DFT results

dimerized Si(100) (2×1) with a monolayer of H, one on each dimer atom, C atom (in C7H10Ru; bonded to 3 C and Ru) of the adsorbed product of the step Si-H* + Ru(EtCp)(dmpd) → Si-Ru(EtCp)* + Hdmpd (dmpd = 2,4-dimethylpentadienyl), coverage = 0.85/nm2; PBEsol ΔSCF on r2SCAN+rVV10 geometries (remark: its lab check passed, but had no case like this; the product may have lower forms; less sure, as electrons probably drifted into a level that the hole pulls down); C 1s XPS binding energy referred to the vacuum level of the surface before adsorption and calibrated to a single measured peak: 289.84 eV
0.25 ML O(fcc)/Ir(111)-(2×2), C atom (in C5H5; bonded to H and 2 C, and to Ir of the surface; one of 5 alike) of the adsorbed product of the step RuCp2 → Ru(C5H5)* + C5H5*, coverage = 0.98/nm2; PBEsol ΔSCF on r2SCAN+rVV10 geometries (remark: its lab check passed, but had no case like this; the product may have lower forms); C 1s core-electron binding energy (CEBE) from E_F on a scale anchored to one measured line: 284.22 eV